HfTa3C2As2 (P3m1); DFT-PBEsol; formation energy per atom -0.79 eV/atom
ordered Sn₀.₂₅Ge₀.₅Si₀.₂₅Te₁.₂₅S₀.₇₅ (P1); DFT-PBEsol; formation energy per atom -0.15 eV/atom
V₃Ru₄Zn (R3̄m); DFT-HSE06 (remark: doubtful: it includes the strain energy of another functional's geometry); formation energy per atom -0.48 eV/atom
ordered Ba₁.₅Sr₀.₅PdAg₃Ga₄ (Fmm2); r2SCAN+SOC (remark: doubtful: it includes the strain energy of another functional's geometry); formation energy per atom -0.40 eV/atom
TaSe2 (R-3m), sheet, 1 layer; vdW-DF2; formation energy per atom -0.65 eV/atom
Ge₂ZrF₈ (C2/m), ultrathin sheet, 1L; vdW-DF2; formation energy per atom -3.07 eV/atom
AgAuTa₂S₆ (C2/m); DFT-r2SCAN; formation energy per atom -0.77 eV/atom
KNaSmNbO₅ (P4/nmm); MACE-MPA-0 (machine-learned potential); formation energy per atom -2.79 eV/atom